First-principles data

We ran rev-vdW-DF2 on GeSc2S2Te2 in R3m, rhombohedral and found that its density of states within about 0.2 eV of the Fermi energy is 0.855 states/eV per atom.

We ran GGA-PBE on PbTi2SnSe6 in P4/mmm, tetragonal (remark: doubtful) and found that its density of states within about 0.2 eV of the Fermi energy is 0.436 states/eV per atom.

We ran GGA-PBEsol on CrNiB8 in C2/m and found that its density of states within about 0.2 eV of the Fermi energy is 0.446 states/eV per atom, its spin polarization near the Fermi level is -2.12 % and its maximum site-projected spin moment is 0.109 μB.

We ran r²SCAN on Ti2NbTa2C5 in R3m, rhombohedral (-1.5% uniaxial strain along [0001]) and found that its density of states within about 0.2 eV of the Fermi energy is 0.308 states/eV per atom, its energy relative to the unstrained structure is 3.817 meV/atom and its uniaxial stress (tension positive) is -7.354 GPa.

When La3AlC in Pm-3m, cubic (+3.6% shear strain between [110] and [001]) is calculated with r2SCAN+rVV10, the density of states within about 0.2 eV of the Fermi energy is 0.615 states/eV per atom, the energy relative to the unstrained structure is 4.174 meV/atom and the shear stress component is 1.332 GPa.

When a nanosheet of ZrSnSe4 is calculated with GGA-PBE, the density of states within about 0.2 eV of the Fermi energy is 0.195 states/eV per atom.

When ZrCr2MoN4 in P3m1 is calculated with GGA-PBEsol (remark: not the ground state), the density of states within about 0.2 eV of the Fermi energy is 0.641 states/eV per atom, the spin polarization near the Fermi level is 24.11 % and the maximum site-projected spin moment is 1.667 μB.

When PtIrGe2 in Pmc21, orthorhombic (+1.6% biaxial strain in the (001) plane, other dimensions held) is calculated with GGA-PBEsol, the density of states within about 0.2 eV of the Fermi energy is 0.166 states/eV per atom, the energy relative to the unstrained structure is 8.968 meV/atom and the mean in-plane stress (negative in compression) is 5.651 GPa.